DFT results

| Compound | Case | Theory | Remark | Migration energy of the substitutional sulfur–iridium vacancy complex along [-101] [eV] | Migration energy of the substitutional sulfur–iridium vacancy complex along [1-21] [eV] | Em(S_i) along [-101], interstitial or interstitialcy [eV] | Em(S_i) along [1-21], interstitial or interstitialcy [eV] |
|---|---|---|---|---|---|---|---|
| S diffusion along the coherent interface of Ir(111) with Ru(0001) | matched at 1:1 surface cells, rotated by 0°, Ru strained by 0.5% and 0.5% | GGA-PBEsol | the same calculation in r2SCAN missed its lab check; an idealized interface | 1.87 | 1.87 | 1.04 | 1.04 |